Computed values

1. Ti₂NbAu (P4₂/mmc): r2SCAN+rVV10, for the best-conducting or the mean polarisation lowest plasmon energy ħω_p (highest-conductivity or averaged polarization) 14.83 eV